Simulation summary

Within the study of adsorption in BEEF-vdW (on RPBE's structures), an orthorhombic Zr3AlC(010) slab in Cmcm (slab: large) is found to have a BEEF-vdW uncertainty in the adsorption energy of N2 of 0.48 eV.
rhombohedral Bi3InTe6 in R-3m was studied in r2SCAN+rVV10, where its average volume per atom equals 34 Å³/atom.
Within DFT-r2SCAN, monoclinic SrRh2Si9 in C2/c is found to have a formation energy of -0.4 eV/atom.
Within DFT-r2SCAN, a neutral missing Ag atom in monoclinic Ag4TeO5 in C2/c is found to have a vacancy-induced change in total magnetic moment of 0.00 μ_B.
Within DFT-r2SCAN, the (010) surface of Ga5P3Te3 in Pc (remark: on (010), next to Ga and Te) is found to have a r2SCAN activation energy for H2 dissociation from the gas phase of 0.767 eV, a r2SCAN transition-state energy for H2 dissociation of 0.77 eV and a r2SCAN energy of H2 fragments coadsorbed on neighboring sites of -0.06 eV.
Within DFT-r2SCAN, cubic Sm4NiCd in F-43m (remark: 4f levels left out) is found to have a theoretical E_gap of 0.0 eV.
The (001) surface of NbCoRu in I4mm was studied in DFT-r2SCAN, where its E_surf equals 2.3 J/m^2.
Within r2SCAN+rVV10, cubic Pb6SiO8 in F-43m is found to have a net magnetic moment μ of 0.0 Bohr magnetons per atom.